Ge4 Sn1 Te5 [Immm, No. 71]
functional: r²SCAN
ΔE<sub>f</sub>: 0.0 eV atom⁻¹

Cu1 Li1 Pd6 Pt4 [I4/mmm, No. 139]
functional: BEEF-vdW
ΔE<sub>f</sub>: -0.1 eV atom⁻¹

Cu3 Ta1 [P6<sub>3</sub>/mmc, No. 194]
functional: r²SCAN
ΔE<sub>f</sub>: 0.2 eV atom⁻¹

Co3Rh [Pm-3m]
functional: LDA
remark: doubtful: it includes the strain energy of another functional's geometry
ΔE<sub>f</sub>: 0.1 eV atom⁻¹

Ag1 Sc1 Se2 [R3m, No. 160]
functional: GGA-PBEsol
ΔE<sub>f</sub>: -1.1 eV atom⁻¹

Co2 Cr1 S4 [P-42m, No. 111]
functional: BEEF-vdW
remark: doubtful: it relaxed to a cell whose proportions differ from the given one's by over 8%
ΔE<sub>f</sub>: -0.5 eV atom⁻¹

C1 Si5 [Imm2, No. 44]
functional: LAK
remark: doubtful: it includes the strain energy of another functional's geometry
ΔE<sub>f</sub>: 0.2 eV atom⁻¹

Ba1 Eu4 Y1 [P4/mmm, No. 123]
functional: PET-OMat-S (machine-learned potential)
ΔE<sub>f</sub>: 0.1 eV atom⁻¹

Ga3 P1 Sb2 [Pmm2, No. 25]
functional: AM05
remark: doubtful: it includes the strain energy of another functional's geometry
ΔE<sub>f</sub>: -0.2 eV atom⁻¹

In1 Sn2 [C2/m, No. 12]
functional: GGA-PBEsol
ΔE<sub>f</sub>: 0.0 eV atom⁻¹

C1 N2 Ta2 Ti1 [P-3m1, No. 164]
functional: r²SCAN+SOC
ΔE<sub>f</sub>: -1.2 eV atom⁻¹

RbBiTe2 [R-3m]
functional: WC
ΔE<sub>f</sub>: -0.6 eV atom⁻¹

Au1 O2 Sc1 [P6<sub>3</sub>/mmc, No. 194]
functional: r²SCAN+rVV10
ΔE<sub>f</sub>: -2.5 eV atom⁻¹

Mo1 Ru1 Ta1 Ti1 [P4mm, No. 99]
functional: LDA
remark: doubtful: it includes the strain energy of another functional's geometry
ΔE<sub>f</sub>: -0.4 eV atom⁻¹

La2Pt2Al [Immm]
functional: MS-B86bl
ΔE<sub>f</sub>: -1.1 eV atom⁻¹

Al4 Nb4 V1 W3 [P2/m, No. 10]
functional: MACE-MPA-0 (machine-learned potential)
ΔE<sub>f</sub>: -0.1 eV atom⁻¹